Simulation summary

Crystal & Case & Functional & Remark & Result \\
\hline
organosilicate glass (SiCOH) with two methyl groups to three Si (modelled as Si27C18O45H54) & one Xe atom, at one cell's lowest site, centred 2.63 Å from the nearest atom of the undisturbed glass, closest contact Xe to H 2.97 Å & PBE0-D3(BJ) on r2SCAN+rVV10 geometries & not checked against measurements; the glass is a bond-switching model & solution energy (from the free gas, negative if bound) -0.08 eV \\
tetragonal (P42/nmc) Hf0.5Zr0.5O2 with Ca on 3.12% of the cation sites and compensating vacancies on 1.56% of the O sites & clamped to the polar phase's (111) plane at -3% biaxial strain, in its own lowest orientation, one quasi-random Zr16Hf15CaO63 cell & r2SCAN meta-GGA & not checked against measurements; the tetragonal cell is distorted, and is tetragonal only on average & shortest edge of the pseudocubic cell 5.133 Å; middle edge of the pseudocubic cell 5.143 Å; longest edge of the pseudocubic cell 5.282 Å \\
gaseous InMe2(AsH3) & name: (arsine)dimethylindium & ωB97M-V without VV10//ωB97X-D3(BJ) & not checked against measurements & mean static electronic polarizability 17.7 Å³ \\
perovskite SrTiO3 with 2 Ca for Sr in 8 formula units & one quasi-random cell, stress-free, space group Pmm2, pseudocubic axes a ≤ b ≤ c & DFT (PBEsol) & the same calculation in r2SCAN+rVV10 missed its lab check; the perovskite cell's tilts and polarity may come from its cation order; the cell is polar, so this may be a frozen ferroelectric's response; omits the quantum motion that keeps real SrTiO3 non-polar & soft-mode frequency along a 51 cm-1; soft-mode frequency along b 64 cm-1; soft-mode frequency along c 63 cm-1; soft-mode share of the ionic permittivity along a 0.88; soft-mode share of the ionic permittivity along b 0.92; soft-mode share of the ionic permittivity along c 0.49 \\
methylated amorphous SiO2 (a model of SiOCH), with 2.8 Si-CH3 and 1.4 OH per nm² & GeCl4 adsorbed, 1.45 nm² cell & transition-state theory on r2SCAN+rVV10 & not checked against measurements; one patch of a glass that a learned potential made; the slab may have a lower form & Arrhenius activation energy of molecular desorption (250 °C) 0.37 eV; log10 of the prefactor of molecular desorption in s⁻¹ (250 °C) 15.8; log10 of the rate constant of molecular desorption in s⁻¹ (150 °C) 11.4; log10 of the rate constant of molecular desorption in s⁻¹ (250 °C) 12.3; log10 of the rate constant of molecular desorption in s⁻¹ (350 °C) 12.8 \\
AlCpCl adsorbed on Al/Sc-terminated Al3Sc(111) & - & r2SCAN+rVV10//rev-vdW-DF2 & the same calculation in rev-vdW-DF2 missed its lab check; some starts fell apart, so it may be short-lived & formation energy (against Al(s), CH4(g), HCl(g) and H2(g)) 4.02 eV \\
amorphous-phase InGaZnO4 & Zn atom (bonded to 4 O; 3.60 Å from the defect) at interstitial H (charge +1; as a hydroxyl; nearest metals Ga at 2.5 Å, Zn at 2.5 Å, Zn at 2.5 Å, Zn at 2.6 Å and Ga at 3.0 Å) & LAK on r2SCAN geometries & such values missed their lab check; a learned potential made the glass & quadrupole coupling C_Q of ⁶⁷Zn 25.2 MHz \\
clean Si(001)-2×1 & band of the scissor of PH2 bonded to Ge (one mode per cell) at the reacting site after the step PH3(g) → PH2* + H* (at the two atoms of one dimer (bare Ge and bare Ge)), 2.4 nm² cell & DFT (PBEsol) & not checked against measurements; the product may have lower forms; rough, from few k-points & infrared intensity (per cell, summed over both in-plane directions) 34 km/mol \\
Lu-doped wurtzite AlN with Lu on 33.3% of cation sites & (0001) film, +1% epitaxial strain, one Al32Lu16N48 SQS supercell & DFT-LDA & not checked against measurements & longitudinal sound speed along c at open circuit 6.42 km/s \\
adsorbed HfCl4 on bare Ag(111) & intact molecule, surface coverage 0.87 nm^-2 & r2SCAN+rVV10 & - & net Bader charge on the adsorbate -0.25 e; work function change on adsorption 0.59 eV \\
aqueous cleavage of the Zn-O bond of Zn(OH)(H2O)2-OZn(OH)(H2O)2 (a cluster model of an oxide of In, Ga, Zn or Sn, such as IGZO or ITO) by water & +3 explicit H2O, pure H2O, hydrolysis & LC-ωPBE-D3(BJ)/SMD//B3LYP-D4 & this method missed its lab check; the metal has fewer neighbors than in many solids, so may react far more easily than its film; the metal may hold too few waters; ωB97M-V's barriers on metals are below measured ones; forms with a further bridge, which can be much lower, were left out & Gibbs energy barrier at 25 °C (largest rise from the reactants or any minimum reached first) 39.1 kJ/mol; log10 of the Eyring rate per bond in s⁻¹ (25 °C, in pure water) 5.9 \\
the gas-phase reaction SiF2(CH3)2 → SiF2CH2 + CH4 & - & transition-state theory on PBE0-D3(BJ) with Lindemann falloff & the same calculation in ωB97M-V missed its lab check on main-group rates & log10 of the rate constant in s⁻¹ (300 °C, in 100 Pa of N2) -20.6 \\
NMe3 adsorbed on bare W(110) & intact molecule, surface coverage 0.88 nm^-2 & rev-vdW-DF2 & the same calculation in r2SCAN+rVV10 missed its lab check & adsorption energy (negative if bound) -1.23 eV \\
bare rutile TiO2(110) & ligand transfer O* + NbF5 → O-NbF4* + F*, which hands F to a top Ti atom (originally bonded to 5 O), 1.15 nm² cell & ωB97M-V//r2SCAN+rVV10 & not checked against measurements; sensitive to the slab's thickness & adsorption energy before reaction (negative if bound) -2.04 eV; reaction energy (from the separated reactants to the product) -2.15 eV; reaction energy (from the separated reactants to the product, at the best site found) -2.93 eV \\
gaseous RuMeCl2 & name: dichloro(methyl)ruthenium & PBE0-D3(BJ)//ωB97X-D3(BJ) & not checked against measurements & vertical ionization energy 9.16 eV; vertical electron affinity 2.24 eV; adiabatic electron affinity 2.38 eV; anion vertical detachment energy 2.52 eV \\
short-circuited Pd(111)/Hf0.5Zr0.5O2(001)/Pd(111) capacitor with a polar Pca2_1 film & 8 cation layers thick, ordered alloy, fcc Pd strained to match the film, abrupt interfaces, single domain, polarization relative to cubic fluorite & r2SCAN+rVV10 & not checked against measurements & mean out-of-plane polar cation-anion offset in the bulk 0.29 Å \\